First-principles data

When the reaction O-Hf(NEt2)3* + H → O-Hf(NEt2)2* + HNEt2 (ligand's removal by a hydrogen atom; following O-H* + Hf(NEt2)4 → O-Hf(NEt2)3* + HNEt2; the grafted Hf is bonded to one O and one OH of the surface) on alpha-cristobalite SiO2 (101) surface, single silanol coverage 4.9 /nm² (1.63 nm² cell) is calculated with r2SCAN+rVV10 (remark: not checked against measurements; a lower path may exist), the activation barrier relative to the start of the reaction pathway is 0.39 eV, the E_TS − E(separated reactants) is 0.29 eV, the reverse activation energy from the adsorbed products is 0.91 eV and the E_a,overall incl. desorption (largest energy increase from any state to a later one) is 0.66 eV.